First-principles data

We ran DFT-r2SCAN on Mg2ZrSn (space group P4/mmm) and found that its mean ε2 over 800–2500 nm (interband only, no Drude term) is 21.

When Sr3Sc2In9 (space group Immm) is calculated with DFT-r2SCAN, the mean ε2 over 800–2500 nm (interband only, no Drude term) is 28.

We ran DFT-r2SCAN on AlNi$_{2}$Sc (space group P6$_{3}$/mmc) and found that its mean ε2 over 800–2500 nm (interband only, no Drude term) is 21.

When AsPtSb (space group P2$_{1}$/c) is calculated with DFT-r2SCAN, the mean ε2 over 800–2500 nm (interband only, no Drude term) is 11.

When Al$_{4}$Au$_{3}$SiY$_{2}$ (space group P-4m2) is calculated with DFT-r2SCAN, the mean ε2 over 800–2500 nm (interband only, no Drude term) is 33.

We ran DFT-r2SCAN on Ga$_{5}$PdRu$_{4}$ (space group P4/mmm) and found that its mean ε2 over 800–2500 nm (interband only, no Drude term) is 18.

When Al$_{4}$AuGe$_{2}$Sr (space group R-3m) is calculated with DFT-r2SCAN, the mean ε2 over 800–2500 nm (interband only, no Drude term) is 12.

When Ba$_{2}$Ge$_{4}$PdZn$_{3}$ (space group P-4m2) is calculated with DFT-r2SCAN, the mean ε2 over 800–2500 nm (interband only, no Drude term) is 35.